PBEsol predicts that Co8Ir (space group I4/mmm) has an E_form of 0.04 eV/atom.
r2SCAN gives CaS2O5 (space group C2/c) an electron effective mass of 3.43 m0.
PBEsol predicts that AuAg3S2 (space group R32) has a cell length a of 7.498 Å, a lattice constant c of 8.396 Å, a density of 7.125 g/cm^3 and a mean nearest-neighbor separation of 2.331 Å. As measured, AuAg3S2 (uytenbogaardtite, R-3c) has a density of 8.3 g/cm³.
r2SCAN predicts that NbZnF6 (space group Fm-3m) ((001) biaxial strain, ε = -1.5%) has an average volume per atom of 15.5 Å³ per atom.
PBEsol predicts that Pd4Mo4VTi3 (space group I4mm) has a D(E) averaged from about 0.4 eV below to about 0.4 eV above EF of 0.670 states/eV per atom.
r2SCAN predicts that InIr2Sc (space group Fm-3m) has an E_form of -0.75 eV/atom.
SCAN+rVV10 predicts that Ga2TeSe4 (space group I4/m) (+2% strain applied along the [001] axis) has an average volume per atom of 26.0 Å³ per atom.
HSE06 gives MoAl6O12 (space group R-3) a single-crystal elastic constant C33 of 371.1 GPa, a single-crystal elastic constant C44 of 153.2 GPa, a ν (Hill average) of 0.281, a polycrystalline P-wave velocity of 9.634 km/s, a polycrystalline transverse sound velocity of 5.317 km/s and an elastic-constant Debye temperature TD of 849.2 K.
r2SCAN gives AgNiCoSb4 (space group C2/m) ((010) biaxial strain, ε = +1%) a D(E) averaged from about 0.4 eV below to about 0.4 eV above EF of 0.519 states/eV per atom.
HSE06 predicts that γ-Si3N4 (space group Fd-3m) (+3% biaxial strain in the (111) plane) has a cell length a of 7.846 Å, a density of 3.861 g/cm^3, a mean nearest-neighbor separation of 1.827 Å, a smallest first-neighbour distance of silicon of 1.768 Å, a distance from silicon to the furthest atom in its first coordination sphere of 1.908 Å and a strain perpendicular to the (111) plane of -0.636 %. In the lab, Si3N4 (spinel-type high-pressure modification, Fd-3m) shows a = 7.738 Å. In the lab, unstrained Si3N4 (γ, spinel, Fd-3m) shows a density of 4.03 g/cm³.
PBEsol+DMFT predicts that FeNiMn2O6 (space group R3) (on the lattice of FeNiTi2O6) has a maximum dynamically screened moment of a d shell in the paramagnetic state of 3.792 Bohr magnetons and a largest instantaneous d-shell magnetic moment of 3.822 Bohr magnetons.
HSE06 gives BiAlO3 (space group C2/m) (constrained to the ScBiO3 lattice) a computed energy gap of 4.06 eV.